polar Pca2₁ phase of ZrO2 with 6.25 cat.% Sc and 3.12 cat.% W, 0 GPa, Zr29Sc2WO64 quasirandom supercell, single configuration, single domain, 1-axis on the long axis, 3-axis on the polarization vector as defined from cubic fluorite / r²SCAN+rVV10 (remark: not checked against measurements) / elastic stiffness C11: 353 GPa / elastic stiffness C22: 378 GPa / elastic stiffness C33: 368 GPa / elastic stiffness C23: 121 GPa / elastic stiffness C13: 100 GPa / elastic stiffness C12: 135 GPa
shorted FeCAP made of (111)-oriented Pca21 Hf0.5Zr0.5O2 and Ru(0001) electrodes, 6 cation planes thick, ordered alloy, hcp Ru strained to fit the film, abrupt single-domain model, polarization counted from cubic fluorite, with Sn in place of all the outermost cations at its top interface, at the top electrode / PBEsol on r²SCAN+rVV10 geometries (remark: the same calculation in r2SCAN+rVV10 missed its lab check; includes any change in the interface's bonding) / change in electron barrier height on polarisation reversal (pointing away from the electrode minus towards it): 0.28 eV